{"compound": "unsupported (0001)-oriented slab of 6 cation layers from the P-3m1 hexagonal polymorph of La2O3", "system": "indexed on a 3.9 × 3.9 × 6.1 Å cell, 2×2 cell, bare, doped with 1 Hf for La and 1 N for O per 53 Å² cell, dopants in the second cation layer", "method": "PBEsol on r²SCAN+rVV10 geometries", "remark": "not checked against measurements", "solution energy (taking up monoclinic HfO2 and NH3 and giving off hexagonal La2O3 and H2O) [eV per Hf]": 3.133, "vacuum-level offset of the doped film minus that of the undoped film (dopant-side face relative to the opposite face) [eV]": 0.13}